First-principles data

RuO2 [Pa-3], Sr substituting for Ru, 1 in 8 by vdW-DF-cx → density of states within about 0.4 eV of the Fermi level 0.631 states/eV per atom
Mn2Ni2Co [Cm] by GGA-PBEsol → volume 10.4 Å³ per atom